{"formula": "α-cristobalite SiO2(101) with 4.9 single silanols per nm²", "case": "band of the bend of CH bonded to two C and Hf (mixed with the C-C stretch of CH bonded to two C and Hf; the 3rd highest in wavenumber of 5 such; 2 modes per cell) at the reacting site before the step O-Hf(C5H5)(NMe2)2* → O-HfH(C5H5)(NMe2)* + MeN=CH2 (earlier: HfCp(NMe2)3 binds at O-H and loses NMe2 as HNMe2), 1.6 nm² cell", "xc": "GGA-PBEsol", "remark": "not checked against measurements; rough, from few k-points", "I_IR per cell (in-plane, x + y) [km/mol]": 30}
{"formula": "a-InGaZnO (In:Ga:Zn = 1:3:6)", "case": "Ga atom (with a share of the trapped electrons; neighbours O at 1.89, 1.95 and 2.02 Å; nearest metal Zn at 2.52 Å; 1.55 Å from the defect) at an O vacancy (charge 0; the missing O was bonded to 1 Ga and 3 Zn; nearest metals Zn at 1.5 Å, Ga at 1.5 Å, Zn at 2.0 Å, Zn at 2.3 Å and Zn at 3.4 Å)", "xc": "LAK on r2SCAN geometries", "remark": "such values missed their lab check; a learned potential made the glass", "gallium-71 quadrupolar coupling C_Q [MHz]": -19.1, "η (EFG)": 0.36}
{"formula": "gaseous Hf(Si(OSiH3)3)I3", "xc": "ωB97X-D3(BJ)", "total dipole moment [D]": 3.09}
{"formula": "clean Mo(110)", "case": "bis(tert-butylimido)bis(dimethylamido)molybdenum adsorbed, at a gas pressure of 10 Pa, in a 1.54 nm² simulation cell", "xc": "transition-state theory on r2SCAN+rVV10", "log10 θ_eq of the intact molecule at 250 °C, neglecting reactions": 0.0}
{"formula": "a-InGaZnO4 obtained at a quenching rate of 3 K ps⁻¹", "case": "O atom (bonded to 1 In, 2 Ga and 1 Zn at 1.93 to 2.46 Å), defect-free quenched configuration #7", "xc": "HSE06 on r2SCAN geometries", "remark": "such values missed their lab check; a learned potential made the glass; the sign means little, as η is near 1", "¹⁷O quadrupolar coupling constant C_Q [MHz]": -2.71}
{"formula": "copper", "sg": "Fm-3m, No. 225", "case": "substitutional Pd on the Cu site at the (111) intrinsic stacking fault", "xc": "r²SCAN", "remark": "not checked against measurements", "ΔE_seg (site adjacent to the fault plane, nearest position, negative = segregation favored) [eV]": 0.004, "E_seg at the most stable site near the fault, negative for binding [eV]": -0.005}
{"formula": "surface-hydroxylated m-HfO2(-111) (2.3 OH_t and 2.3 OH_br per nm²)", "case": "C atom (in C8H25N4Sn; bonded to 3 H and N; one of 8 alike) of reacted Sn(NMe2)4 (turned into C8H25N4Sn (with H from the slab, on Hf and O)), θ = 0.76 nm⁻²", "xc": "r2SCAN on r2SCAN+rVV10 geometries", "remark": "other products may be lower", "ground-state q_Bader(C) [e]": 0.29, "Bader atomic charge q(C) in the core-hole final state, hole charge counted [e]": -0.79, "extra electrons in the adsorbate's Bader volumes with the core hole relative to the ground state (overestimate of charge transfer)": 0.15, "spread of the C 1s initial-state shifts across like atoms (highest minus lowest) [eV]": 0.78}
{"formula": "a-InGaZnO (In:Ga:Zn = 10:1:1)", "case": "O atom (bonded to 3 In; 2.96 Å from the defect) at an O vacancy holding one H (charge -1; as H on metal; the missing O was bonded to 3 In; nearest metals In at 2.1 Å, In at 2.2 Å, In at 2.4 Å, Ga at 2.9 Å and In at 3.5 Å)", "xc": "HSE06 on r2SCAN geometries", "remark": "such values missed their lab check; a learned potential made the glass; it may ionize in a larger cell; metals trap two of the electrons, and in HSE06 such forms are almost never as stable as charge +1; includes a lasting rearrangement of the glass", "¹⁷O quadrupolar coupling constant C_Q [MHz]": 5.95}